Calculated properties

Calculations on tricarbonyl(trimethylenemethane)ruthenium adsorbed on a full inhibitor layer of methanethiol (bound by MeSH → CH3S* + ½ H2; 6.1 per nm²) on clean Cu(111) surface (in-plane cell area 1.48 nm²) with r²SCAN+rVV10 yield a shortest distance from the molecule's H to an inhibitor's H of 2.21 Å, a height of the precursor's Ru above the undisturbed layer's top heavy atom of 3.3 Å and a net Bader charge of the adsorbed molecule of -0.01 e.
Calculations on tricarbonyl(trimethylenemethane)ruthenium adsorbed on a full inhibitor layer of pyridine (bound by pyridine → C5H4N* + ½ H2; 4.7 per nm²) on clean W(110) surface (in-plane cell area 1.48 nm²) with r²SCAN+rVV10 yield a shortest distance from the molecule's H to an inhibitor's H of 2.07 Å, a height of the precursor's Ru above the undisturbed layer's top heavy atom of 3.3 Å and a net Bader charge of the adsorbed molecule of -0.02 e.
Calculations on (1-ethyl-1,4-cyclohexadiene)(ethylbenzene)ruthenium adsorbed on a full inhibitor layer of butanal (bound by butanal → C4H7O* + ½ H2; 3.8 per nm²), less one molecule per cell, on clean Ru(0001) surface (in-plane cell area 1.57 nm²) with r²SCAN+rVV10 yield a shortest distance from the molecule's H to an inhibitor's H of 2.11 Å, a height of the precursor's Ru above the undisturbed layer's top heavy atom of 1.8 Å and a net Bader charge of the adsorbed molecule of 0.02 e.
With r²SCAN+rVV10, we obtain for (cyclopentadienyl)tris(dimethylamido)hafnium adsorbed on a full inhibitor layer of butyl(dimethylamino)dimethylsilane (bound by SiMe2(nBu)(NMe2) + H* → SiC6H15* + C2H7N; 2.1 per nm²) on amorphous SiO2 film surface with an areal OH density of 4.1/nm² (in-plane cell area 1.45 nm²) (remark: one patch of a glass that a learned potential made; the slab has a lower form) a shortest distance from the molecule's H to an inhibitor's H of 2.13 Å, a height of the precursor's Hf above the undisturbed layer's top heavy atom of -0.1 Å and a net Bader charge of the adsorbed molecule of 0.01 e.
With r²SCAN+rVV10, we obtain for bis(ethylcyclopentadienyl)ruthenium adsorbed on a full inhibitor layer of aniline (bound by aniline + OH* → C6H6N* + H2O; 4.2 per nm²), less one molecule per cell, on amorphous HfO2 film surface with an areal OH density of 6.7/nm² (in-plane cell area 1.19 nm²) (remark: one patch of a glass that a learned potential made) a shortest distance from the molecule's H to an inhibitor's H of 2.24 Å, a height of the precursor's Ru above the undisturbed layer's top heavy atom of 0.7 Å and a net Bader charge of the adsorbed molecule of -0.01 e.
With r²SCAN+rVV10, we obtain for bis(ethylbenzene)molybdenum adsorbed on a full inhibitor layer of ethanol (bound by EtOH → C2H5O* + ½ H2; 6.7 per nm²), less one molecule per cell, on clean TiN(100) (in-plane cell area 1.78 nm²) a shortest distance from the molecule's H to an inhibitor's H of 2.11 Å, a height of the precursor's Mo above the undisturbed layer's top heavy atom of 2.5 Å and a net Bader charge of the adsorbed molecule of 0.09 e.
With r²SCAN+rVV10, we obtain for tricarbonyl(trimethylenemethane)ruthenium adsorbed on a full inhibitor layer of (dimethylamino)trimethylsilane (bound by SiMe3(NMe2) + H* → SiC3H9* + C2H7N; 2.7 per nm²) on amorphous WO3 with 4.1 OH per nm² (a model of tungsten's native oxide) (1.46 nm² cell) (remark: one patch of a glass that a learned potential made) a shortest distance from the molecule's H to an inhibitor's H of 2.30 Å, a height of the precursor's Ru above the undisturbed layer's top heavy atom of 2.1 Å and a net Bader charge of the adsorbed molecule of 0.00 e.
With r²SCAN+rVV10, we obtain for bis(ethylcyclopentadienyl)ruthenium adsorbed on a full inhibitor layer of butanethiol (bound by BuSH → C4H9S* + ½ H2; 5.9 per nm²) on clean Mo(110) surface (in-plane cell area 1.54 nm²) a shortest distance from the molecule's H to an inhibitor's H of 2.24 Å, a height of the precursor's Ru above the undisturbed layer's top heavy atom of 3.5 Å and a net Bader charge of the adsorbed molecule of 0.01 e.
With r²SCAN+rVV10, we obtain for tetrakis(dimethylamido)hafnium adsorbed on a full inhibitor layer of acetic acid (bound by AcOH → C2H3O2* + ½ H2; 6.8 per nm²) on clean Co(0001) surface (in-plane cell area 1.47 nm²) a shortest distance from the molecule's H to an inhibitor's H of 2.20 Å, a height of the precursor's Hf above the undisturbed layer's top heavy atom of 4.3 Å and a net Bader charge of the adsorbed molecule of 0.01 e.
With r²SCAN+rVV10, we obtain for tricarbonyl(trimethylenemethane)ruthenium adsorbed on a full inhibitor layer of butylphosphonic acid (bound by BuPO3H2 + OH* → PC4H10O3* + H2O; 5.6 per nm²) on OH-covered Cu2O(100) (5.6 bridging OH per nm²), a model for native Cu oxide (in-plane cell area 1.43 nm²) a shortest distance from the molecule's H to an inhibitor's H of 2.29 Å, a height of the precursor's Ru above the undisturbed layer's top heavy atom of 3.8 Å and a net Bader charge of the adsorbed molecule of -0.01 e.
With r²SCAN+rVV10, we obtain for tricarbonyl(trimethylenemethane)ruthenium adsorbed on a full inhibitor layer of butylphosphonic acid (bound by BuPO3H2 + OH* → PC4H10O3* + H2O; 5.4 per nm²) on amorphous Al2O3 film surface with an areal OH density of 7.2/nm² (in-plane cell area 1.11 nm²) (remark: one patch of a glass that a learned potential made; the reference layer relaxed to a lower form; the slab has a lower form) a shortest distance from the molecule's H to an inhibitor's H of 2.22 Å, a height of the precursor's Ru above the undisturbed layer's top heavy atom of 0.7 Å and a net Bader charge of the adsorbed molecule of -0.01 e.
Calculations on tricarbonyl(trimethylenemethane)ruthenium adsorbed on a full inhibitor layer of butanethiol (bound by BuSH → C4H9S* + ½ H2; 5.4 per nm²), less one molecule per cell, on bare Pt(111) (1.67 nm² cell) with r²SCAN+rVV10 yield a shortest distance from the molecule's H to an inhibitor's H of 2.27 Å, a height of the precursor's Ru above the undisturbed layer's top heavy atom of 1.2 Å and a net Bader charge of the adsorbed molecule of -0.01 e.